Calculated properties

Within r²SCAN+rVV10, the etch step (*O)3SiF + H2O(g) + H2O(g) → (*O)2SiF(OH) + *OH + H2O(g) (H2O breaking the Si-O back bond, with a second H2O as the proton's relay) on amorphous SiO2 with 4.1 OH per nm² (at the Si that starts bonded to F at 1.58, O at 1.60, O at 1.61 and O at 1.63 Å, whose 1.61 Å bond breaks, 1.45 nm² cell) (remark: one patch of a glass that a learned potential made; one site of one small amorphous model; the reference surface relaxed to a lower form; the surface is metastable, as it has a lower form) is found to have a position of the slab's highest filled level prior to reaction, with the vacuum level set to zero of -8.21 eV and a lowest unoccupied orbital energy of the initial slab on the absolute vacuum scale of -2.02 eV.
The reaction Si-H* + SiMe3(NHSiMe3) → Si-SiMe3* + SiMe3(NH2) (ligand exchange on a hydrogen-ended surface) on H:Si(100)-2×1 with both atoms of every dimer singly terminated (1.18 nm² cell) was studied in r²SCAN+rVV10 (remark: its k-points omit Γ, so the gap may be too wide), where its ε_HOMO of the starting slab relative to the vacuum level equals -5.26 eV, its position of the initial slab's lowest empty electronic state relative to E_vac equals -3.56 eV and its highest occupied level of the slab relative to the vacuum level after the reaction and removal of any gaseous product equals -4.95 eV.